At the LC-ωPBE-D3(BJ)/SMD//B3LYP-D4 level, the aqueous cleavage of the Ge-Ge bond of GeH(GeH3)2-GeH3 (a cluster model of germanium) by water (helped by H3PO4) (3 further explicit waters, etchant at 1 mol/L, direct path with no adduct) (remark: this method missed its lab check) shows a Gibbs energy of the reactant complex relative to the separated reactants (25 °C) of 18.8 kJ/mol, a Gibbs energy of the intermediate relative to the separated reactants (with the bond broken and a new group on the center, 25 °C) of 176.2 kJ/mol and a Gibbs energy of the product complex relative to the separated reactants (25 °C) of 45.7 kJ/mol.